Task: estimate the HSE06 result for Y2PdAuAl4(0 1 0) surface (Amm2, #38) (film 6.5 angstroms in thickness).
Answer: density of states within about 0.2 eV of the Fermi level 0.543 states/eV per atom

Q: What does r2SCAN give for a sheet of Ti3VTe8 (R-3m) (1 layer)?
A: The density of states within about 0.2 eV of the Fermi level is 0.492 states/eV per atom, the spin polarisation near the Fermi level is 51.46 % and the largest spin moment on one atom is 1.864 μB.

Q: What does TM give for SrMgPtGa2(1 0 0) surface (Imm2, #44) (film 6.5 angstroms in thickness)?
A: The density of states within about 0.2 eV of the Fermi level is 0.615 states/eV per atom.

Q: What does MS-B86bl give for ZrAu2Al(10-10) surface (P63/mmc, #194) (film 11.5 angstroms in thickness)?
A: The density of states within about 0.2 eV of the Fermi level is 0.533 states/eV per atom.

Q: What does HSE06 give for IrNi5(0 1 0) surface (Amm2, #38) (film 5.1 angstroms in thickness)?
A: The density of states within about 0.2 eV of the Fermi level is 0.246 states/eV per atom, the spin polarisation near the Fermi level is 11.24 % and the largest spin moment on one atom is 1.244 μB.

Task: estimate the HSE06 result for Ni5Si(10-10) surface (P-62m, #189) (film 3.7 angstroms in thickness).
Answer: density of states within about 0.2 eV of the Fermi level 0.164 states/eV per atom, spin polarisation near the Fermi level -3.54 % and largest spin moment on one atom 0.942 μB

Q: What does r²SCAN+D3(BJ) give for BaPt2Zn4(1 0 0) surface (P42/mnm, #136) (film 3.9 angstroms in thickness)?
A: The density of states within about 0.2 eV of the Fermi level is 0.231 states/eV per atom.

Task: estimate the r2SCAN result for Ca2YAg (P4mm, #99).
Answer: density of states within about 0.2 eV of the Fermi level 0.977 states/eV per atom and mean Fermi velocity 2.891 10⁵ m/s

Q: What does HISS give for V3C(1 1 0) surface (Cmcm, #63) (film 8.4 angstroms in thickness)?
A: The density of states within about 0.2 eV of the Fermi level is 0.352 states/eV per atom.

Q: What does BEEF-vdW give for the (100) surface of Ta4Ir (I4/m) (10.7 Å film)?
A: The density of states within about 0.2 eV of the Fermi level is 0.947 states/eV per atom.

Q: What does PBEsol give for Y2NiZn(1 1 0) surface (P4/mmm, #123) (film 4.8 angstroms in thickness)?
A: The density of states within about 0.2 eV of the Fermi level is 0.937 states/eV per atom.

Q: What does WC give for the (11-20) surface of Pt2CuIn4 (R-3m) (10.7 Å film)?
A: The density of states within about 0.2 eV of the Fermi level is 0.474 states/eV per atom.